DFT results

| compound | case | theory | remark | change in adsorbate binding energy from the clean surface (positive = weakened, negative = strengthened) [eV] |
|---|---|---|---|---|
| O$_2$(ad) on a Ru(10$\bar{1}$5) slab preloaded with 1.8 C5H4Et groups per nm² | 1.69 nm² cell | RPBE//rev-vdW-DF2 | the same calculation in rev-vdW-DF2 missed its lab check on clean surfaces; an adsorbed state may be short-lived; it may split as it lands; the clean surface's cell may differ in width | 0.84 |